Computed values

Re3S2Se2Te2 [P3m1, no. 156] by HSE06+D3(BJ) → density of states within about 0.2 eV of the Fermi level 0.382 states/eV per atom
BaSrIrO4 [Cmmm, no. 65] by DFT-PBEsol (remark: doubtful: the cells may be in different spin or electronic states, so their differences needn't come from the stated change) → density of states within about 0.4 eV of the Fermi level 0.452 states/eV per atom